CuAu-I ordered In0.5Ga0.5As (#115), nearest-neighbor V_Ga–Si_In pair, net charge -2 e, In/Ga ordering on alternate (001) planes, unlike the near-random real alloy
functional: r2SCAN meta-GGA
remark: such values missed their lab check; one k-point can split like atoms by about 0.3 eV
initial-state As 3d core-level binding energy shift relative to the pristine crystal for an atom 4.3 Å from the defect center: 0.08 eV

ZB AsGa, nearest-neighbor Mg_Ga–As_Ga pair, in the q = +1 charge state
functional: r2SCAN meta-GGA
remark: such values missed their lab check; one k-point can split like atoms by about 0.3 eV
initial-state As 3d core-level binding energy shift relative to the pristine crystal for an atom 1.5 Å from the defect center: 0.60 eV
initial-state As 3d core-level binding energy shift relative to the pristine crystal for an atom 2.0 Å from the defect center: 2.41 eV
initial-state As 3d core-level binding energy shift relative to the pristine crystal, averaged over 2 atoms at 3.2 Å from the defect center (lower value of 2 inequivalent site types at that distance): -0.35 eV
initial-state ΔE_B(As 3d) w.r.t. perfect crystal (avg. of 2 atoms at r = 3.2 Å from defect center, higher-valued of 2 site types at this r): 1.01 eV
As 3d binding energy shift from the defect-free crystal in the initial-state approximation, for one atom 4.3 Å from the defect centre (lower value of 2 site types at this distance): -0.38 eV
initial-state chemical shift of the arsenic 3d binding energy, referenced to the perfect lattice, for the atom with the higher value of 2 distinct kinds lying 4.3 Å from the centre of the defect: 1.01 eV